## L12 Ag3In, V(Ag) (q = 0) defect, Ag-rich regime
r2SCAN results
E_f: 0.51 eV

## cobalt orthoborate kotoite, V(B) (q = 0) defect, B-rich regime
r2SCAN+U results
E_f: 7.65 eV

## Ag3CuIn4Te8 (space group No. 81), V(Ag) (q = 0) defect, Wyckoff position 1a at (0, 0, 0), Ag-rich limit
r2SCAN+rVV10 results
E_f: 0.28 eV

## LuVO3 perovskite, Vac(O) (q = 0) defect, Wyckoff 8d, x = 0.19, y = 0.56, z = 0.69, oxygen-rich growth
r2SCAN+U results
E_f: 6.40 eV